First-principles data

Calculations on a H interstitial (H_i) in Nb2O2(SO4)3 [Pna2_1] with HSE06 yield a donor level (1+/0) above E_v of 3.70 eV, a donor level (1+/0) below E_c of 1.05 eV, an acceptor level (0/1-) above E_v of 3.90 eV and an acceptor level (0/1-) below E_c of 0.85 eV.

Calculations on CoPaTe2 [R3m] with r2SCAN+rVV10 yield a computed band gap of 0.51 eV.

With r2SCAN, we obtain for the (10-11) facet of beta-Ca3N2 (Ca termination above N, Ca and N) an occupied surface-state energy referenced to the valence band top of 0.17 eV, a depth of empty surface states below the conduction band minimum of 0.17 eV and a half the trace of the surface stress tensor (tensile positive) of 0.7 N/m.

Calculations on Sr on Bi's site in Sr2Bi2O5 [P21/m] (site 2e at 0.62 0.25 0.04, in the growth that favours it most) with r2SCAN with HSE06 band edges yield a formation energy for E_F in the middle of the band gap of 1.47 eV.

With r2SCAN+rVV10 with HSE06 band edges, we obtain for interstitial Pt in PtS2 [R-3m] a number of unpaired electrons in the +2 charge state of 0.00, a number of unpaired electrons in the +1 charge state of 1 and a number of unpaired electrons in the 0 charge state of 0.00.

Calculations on a substitutional Mg impurity at the Cu site (MgCu) in wurtzite-stannite Cu2CdSiSe4 (defect formation energy minimized over growth conditions) with r2SCAN with HSE06 band edges (remark: further charges may be stable) yield a formation energy for E_F in the middle of the band gap of 0.70 eV.

With r2SCAN+rVV10, we obtain for the (10-10) facet of GaGeSb [P-3m1] (half a layer of Ga termination above GeSb) a work function of 4.49 eV.

With HSE06, we obtain for the (1 1 0) facet of Ba3TiS5 [I4/mcm] (Ba termination above 2 S, from the bulk band edges) an electron affinity χ of 2.55 eV.

Calculations on the (1 1 0) facet of Th6Mg23 [Fm-3m] (2 Th termination above Th2Mg11 and, on the other side, 2 Mg termination above 2 Mg) with r2SCAN yield an average surface energy of the two slab faces of 0.98 J/m2 and an isotropic part of the mean tensile surface stress of 0.3 N/m.

With r2SCAN+rVV10, we obtain for La2CdCl8 [C2/m] a ΔH_f of -2.42 eV atom⁻¹.

Calculations on the (1 0 0) facet of KBiP2S6 [P2_1] (S termination above S, from the bulk band edges) with HSE06 yield an IP of 6.71 eV.

Calculations on a substitutional La impurity at the Sr site (LaSr) in Sr2Zr7O16 [R-3] (defect formation energy minimized over growth conditions) with r2SCAN with HSE06 band edges yield a formation energy for E_F in the middle of the band gap of -1.70 eV.

With r2SCAN+U+rVV10, we obtain for the (1 0 0) facet of (NH4)2VOF4 [Pna2_1] (half a layer of H termination above NH2 (out of NH2V), O, 2 F (out of HF2), H (out of HF2), V (out of NH2V), H, H, half a layer of H and H, from the bulk band edges) an IP of 5.18 eV.

With r2SCAN, we obtain for the (10-10) facet of SrScSi4N7 [P6_3mc] (N termination above SrSi (out of SrScSi), 2 N, Sc (out of SrScSi), 2 Si, 2 N and Si2N3, from the bulk band edges) an IP of 4.38 eV.

With r2SCAN with HSE06 band edges, we obtain for an Y monovacancy (VY) in NaYRuH6 [F-43m] (remark: further charges may be stable) a number of unpaired electrons in the +3 charge state of 0.00, a number of unpaired electrons in the +2 charge state of 1, a number of unpaired electrons in the +1 charge state of 0.00, a number of unpaired electrons in the 0 charge state of 1, a number of unpaired electrons in the -1 charge state of 0.00 and a number of unpaired electrons in the -3 charge state of 0.00.

With r2SCAN with HSE06 band edges, we obtain for a substitutional Cl impurity at the O site (ClO) in Sr2Ti3O8 [C2/m] (most favourable growth environment for this defect, position 4i, (x, y, z) = (0.4, 0, 0.53)) (remark: further charges may be stable) a formation energy for E_F in the middle of the band gap of -0.41 eV.